Computed values

compound	symmetry	case	method	result
AuCs2F6Rh	Fm-3m	on the lattice of Cs2AgRhF6	HSE06 hybrid DFT	calculated minimum vertical band gap 2.922 eV; median energy of optical transitions 12.21 eV
N4NbZr4	I4/m	-	DFT (PBEsol)	softest optical mode frequency at q = 0 (negative if unstable) 178.7 cm⁻¹
AgCuS2	P2_1/c	-	r2SCAN meta-GGA	reflectance (589 nm) 47.22 %; 589 nm refractive index 2.054; Im(ñ) at 589 nm 2.498; 193 nm refractive index 2.035; Im(ñ) at 193 nm 1.776
Cd4Se5TeZn2	P3m1	-	r2SCAN meta-GGA	atomic volume 28 Å3/atom